An O atom (bonded to 1 In and 2 Ga; to 1 In and 3 Ga without the defect; 2.96 Å from the defect) at interstitial H (charge +1; as a hydroxyl; nearest metals Ga at 2.5 Å, Ga at 2.6 Å, Ga at 2.7 Å, In at 2.8 Å and Zn at 2.8 Å) in amorphous InGaZnO4 (cooled at 270 K/ps) was studied in LAK on r²SCAN geometries (remark: such values missed their lab check; a learned potential made the glass), where its quadrupole coupling C_Q of ¹⁷O equals 3.68 MHz.